DFT results

TaGeW2Si2 (space group Amm2); HSE06 hybrid DFT; density of states within about 0.2 eV of the Fermi level: 0.443 states/eV per atom
AgCu2O4 (space group Imma, orthorhombic), -0.5% biaxial strain in the (010) plane; r2SCAN meta-GGA; reflectance at 589 nm: 36.02 %; refractive index at 589 nm: 2.783; extinction coefficient at 589 nm: 1.757; refractive index at 193 nm: 1.674; extinction coefficient at 193 nm: 1.017
Cd2SnO4 (cadmium stannate) (space group C2/m, monoclinic); OFR2; mean electron effective mass: 0.20 m_e; vs experimental value: Cd2SnO4 (phase not stated): electron mass 0.25 m_e (film, degenerate n-type, highest value among samples, infrared plasma reflectivity)
RhCo3Al4 (space group P4/mmm, tetragonal); MACE-MPA-0 (machine-learned potential); volume: 12.1 Å³/atom
LiRuC2O6 (space group R-3, rhombohedral); PET-OMat-S (machine-learned potential); volume: 9.6 Å³/atom
ordered AgGe0.5Si0.5Te2 (space group Fmm2, orthorhombic); HSEsol; calculated band gap: 0.47 eV
Ga2Si4O11 (space group P-1, triclinic); r2SCAN+D3(BJ); formation energy: -2.72 eV/atom
Ba2Zn2Pb (space group C2/c, monoclinic); r2SCAN+SOC (remark: doubtful: it includes the strain energy of another functional's geometry); formation energy: -0.38 eV/atom
ScPt2Cd (space group P4/mmm); PBEsol+SOC; density of states within about 0.2 eV of the Fermi level: 0.270 states/eV per atom; mean Fermi velocity: 7.370 10⁵ m/s
Na2LiSbSe4 (space group I-4), on the lattice of Na2LiPSe4; r2SCAN meta-GGA; calculated smallest direct gap: 1.578 eV
Nb2MoO8 (space group Cmm2), +3% biaxial strain in the (001) plane, other dimensions held; MGGAC; hole mass (harmonic mean over directions): 2.534 m_e
Y2MnAl4Ge2 (space group I4/mmm, tetragonal); r2SCAN meta-GGA; net magnetic moment: 0.19 μB/atom
Li2C2N2TeSe (space group P3m1); r2SCAN meta-GGA; mean electron effective mass: 1.35 m_e
CsCd4Bi3 (space group P4/mmm, tetragonal), +2.4% uniaxial strain along [110]; r2SCAN meta-GGA; lattice constant a: 4.876 Å; lattice constant c: 11.62 Å; density: 7.273 g/cm³; mean distance to the nearest neighbour: 3.120 Å; shortest distance from Cd to its first shell of neighbours: 2.970 Å; longest distance from Cd to its first shell of neighbours: 3.833 Å
LuNi2Ge2 (space group I4/mmm, tetragonal); HSE06 hybrid DFT; formation energy: -0.68 eV/atom
GeSi5 (space group C222, orthorhombic); MACE-MPA-0 (machine-learned potential); formation energy: 0.01 eV/atom